DFT results

| crystal | space group | system | method | remark | result |
|---|---|---|---|---|---|
| 2H-molybdenum diselenide | - | Co_i | r2SCAN+rVV10 with HSE06 band edges | a lower state may be missing; a charge may not be stable | ZPL position for hole capture by a center of charge 0 0.76 eV; relaxation energy for hole capture in charge state 0 0.18 eV; mean phonon energy E_ph for capture of a hole by the 0 charge state 28 meV; lower bound on the Huang–Rhys factor S for hole capture in charge state 0 6.3; classical energy barrier for hole capture by multiphonon emission at charge 0 0.47 eV; PL band width W(300 K) for hole capture by the 0 state 0.24 eV |
| diamond cubic Si | Fd-3m | Pd on Si's site | DD-RSH-CAM | - | ZPL of the conduction-band-to-defect transition (initial charge state +1) 0.70 eV |
| HZO (HfZrO4) | P2_1 | Ca_Hf, atomically ordered alloy | r2SCAN with HSE06 band edges + a polaron self-interaction correction | a charge may not be stable | ZPL of the conduction-band-to-defect transition (initial charge state -1) 4.63 eV; relaxation energy E_rel (electron capture, initial charge -1) 1.11 eV; mean phonon energy E_ph for capture of an electron by the -1 charge state 54 meV; lower-bound estimate of the Huang–Rhys parameter S for electron trapping in charge state -1 20.7; classical electron capture barrier ΔE_b (initial charge -1) 2.77 eV; free-to-bound emission linewidth at 300 K (electron capture in charge state -1) 0.65 eV |
| clausthalite (lead selenide) | - | W_Pb | DD-RSH-CAM | a charge may not be stable; this method missed its lab check on levels | ZPL of the conduction-band-to-defect transition (initial charge state +2) 0.37 eV; relaxation energy E_rel (electron capture, initial charge +2) 0.22 eV; mean phonon energy E_ph for capture of an electron by the +2 charge state 17 meV; lower-bound estimate of the Huang–Rhys parameter S for electron trapping in charge state +2 13.1; classical electron capture barrier ΔE_b (initial charge +2) 0.02 eV |
| Ga3AlP4 | P-43m | Pt_Al, atomically ordered alloy | DD-RSH-CAM | a lower state may be missing; a charge may not be stable | ZPL of the conduction-band-to-defect transition (initial charge state 0) 1.38 eV; relaxation energy E_rel (electron capture, initial charge 0) 0.21 eV; mean phonon energy E_ph for capture of an electron by the 0 charge state 30 meV; lower-bound estimate of the Huang–Rhys parameter S for electron trapping in charge state 0 7.1; classical electron capture barrier ΔE_b (initial charge 0) 1.57 eV; emission maximum assuming radiative electron capture by a center of charge 0 1.16 eV |
| c-boron arsenide | - | Au_i | hybrid DFT (HSE06) | a lower state may be missing; a charge may not be stable; this method missed its lab check on levels | ZPL position for hole capture by a center of charge 0 1.38 eV |
| ferroelectric lithium niobate | - | Re_Li | r2SCAN with HSE06 band edges | a charge may not be stable | ZPL position for hole capture by a center of charge +3 2.53 eV; relaxation energy for hole capture in charge state +3 1.04 eV; mean phonon energy E_ph for capture of a hole by the +3 charge state 72 meV; lower bound on the Huang–Rhys factor S for hole capture in charge state +3 14.5; classical energy barrier for hole capture by multiphonon emission at charge +3 0.53 eV; PL band width W(300 K) for hole capture by the +3 state 0.69 eV |
| MgZnO2 | Pmc2_1 | Au_Zn, atomically ordered alloy | r2SCAN with HSE06 band edges | this method missed its lab check on levels | ZPL position for hole capture by a center of charge -1 2.22 eV; relaxation energy for hole capture in charge state -1 0.68 eV; classical energy barrier for hole capture by multiphonon emission at charge -1 0.87 eV |
| GaAl3P4 | P-43m | Si_i, atomically ordered alloy | DD-RSH-CAM | a lower state may be missing; a charge may not be stable; this method missed its lab check on levels | ZPL position for hole capture by a center of charge +1 1.38 eV; relaxation energy for hole capture in charge state +1 0.77 eV; PL peak position for radiative hole capture by the +1 charge state 0.60 eV; PL band width W(300 K) for hole capture by the +1 state 0.48 eV |
| GaAl7N8 | Cm | Pb_Ga, atomically ordered alloy | hybrid DFT (HSE06) | a charge may not be stable; this method missed its lab check on levels | ZPL position for hole capture by a center of charge 0 3.48 eV; relaxation energy for hole capture in charge state 0 0.85 eV; mean phonon energy E_ph for capture of a hole by the 0 charge state 74 meV; lower bound on the Huang–Rhys factor S for hole capture in charge state 0 11.5; classical energy barrier for hole capture by multiphonon emission at charge 0 2.01 eV; PL peak position for radiative hole capture by the 0 charge state 2.62 eV |
| luzonite Ga3AlAs4 | - | Rh_Ga, atomically ordered alloy | DD-RSH-CAM | - | ZPL of the conduction-band-to-defect transition (initial charge state 0) 1.20 eV |
| cubic calcium fluoride | - | Cr_i | DD-RSH-CAM | a lower state may be missing; this method missed its lab check on levels | ZPL of the conduction-band-to-defect transition (initial charge state +3) 7.30 eV; relaxation energy E_rel (electron capture, initial charge +3) 3.07 eV; mean phonon energy E_ph for capture of an electron by the +3 charge state 58 meV; lower-bound estimate of the Huang–Rhys parameter S for electron trapping in charge state +3 52.8; classical electron capture barrier ΔE_b (initial charge +3) 1.46 eV; emission maximum assuming radiative electron capture by a center of charge +3 4.23 eV |